{"formula": "PbSn2Se3", "sg": "Immm", "case": "+0.75% biaxial strain parallel to (001)", "xc": "PBEsol", "energy relative to the unstrained cell [meV/atom]": 0.973, "mean in-plane stress, positive in tension [GPa]": 0.761}
{"formula": "Cd6TeS5", "sg": "P31m", "xc": "Stillinger-Weber (force field)", "volume [Å³/atom]": 26.2}